Simulation summary

ordered Ba0.5Sr0.5AuP [P-3m1, #164] was studied in r²SCAN, where its Ba 5d projected DOS at the Fermi level (states/eV per Ba atom) equals 0.20, its Sr 4d projected DOS at the Fermi level (states/eV per Sr atom) equals 0.069, its Au 5d projected DOS at the Fermi level (states/eV per Au atom) equals 0.013 and its P 3p projected DOS at the Fermi level (states/eV per P atom) equals 0.038.
Ba8IrAg2Au [P2/m, #10] was studied in r²SCAN, where its Ba 5d projected DOS at the Fermi level (states/eV per Ba atom) equals 0.66, its Ir 5d projected DOS at the Fermi level (states/eV per Ir atom) equals 0.11, its Ag 4d projected DOS at the Fermi level (states/eV per Ag atom) equals 0.015 and its Au 5d projected DOS at the Fermi level (states/eV per Au atom) equals 0.019.
Within r²SCAN, TiW [P4/nmm, #129] is found to have a Ti 3d projected DOS at the Fermi level (states/eV per Ti atom) of 0.92 and a W 5d projected DOS at the Fermi level (states/eV per W atom) of 0.48.
Pd2In2Bi [P4/mbm, #127] was studied in r²SCAN, where its Pd 4d projected DOS at the Fermi level (states/eV per Pd atom) equals 0.17, its In 5s projected DOS at the Fermi level (states/eV per In atom) equals 0.12, its In 5p projected DOS at the Fermi level (states/eV per In atom) equals 0.24, its Bi 6s projected DOS at the Fermi level (states/eV per Bi atom) equals 0.049 and its Bi 6p projected DOS at the Fermi level (states/eV per Bi atom) equals 0.42.
Within r²SCAN, MgPt4CuAl2 [R-3m] is found to have a Pt 5d projected DOS at the Fermi level (states/eV per Pt atom) of 0.41, a Cu 3d projected DOS at the Fermi level (states/eV per Cu atom) of 0.11 and an Al 3p projected DOS at the Fermi level (states/eV per Al atom) of 0.37.
Within r²SCAN, Pd6AuIn [P-6m2] is found to have a Pd 4d projected DOS at the Fermi level (states/eV per Pd atom) of 1.23, an Au 5d projected DOS at the Fermi level (states/eV per Au atom) of 0.21, an In 5s projected DOS at the Fermi level (states/eV per In atom) of 0.11 and an In 5p projected DOS at the Fermi level (states/eV per In atom) of 0.35.
Within r2SCAN+rVV10, LaZrSb [I4/mmm] is found to have a La 5d projected DOS at the Fermi level (states/eV per La atom) of 0.77, a La 4f projected DOS at the Fermi level (states/eV per La atom) of 0.063, a Zr 4d projected DOS at the Fermi level (states/eV per Zr atom) of 1.06, a Sb 5s projected DOS at the Fermi level (states/eV per Sb atom) of 0.007 and a Sb 5p projected DOS at the Fermi level (states/eV per Sb atom) of 0.067.
In8Sn2Bi [C2/m] was studied in r²SCAN, where its In 5s projected DOS at the Fermi level (states/eV per In atom) equals 0.12, its In 5p projected DOS at the Fermi level (states/eV per In atom) equals 0.31, its Sn 5s projected DOS at the Fermi level (states/eV per Sn atom) equals 0.082, its Sn 5p projected DOS at the Fermi level (states/eV per Sn atom) equals 0.41, its Bi 6s projected DOS at the Fermi level (states/eV per Bi atom) equals 0.042 and its Bi 6p projected DOS at the Fermi level (states/eV per Bi atom) equals 0.52.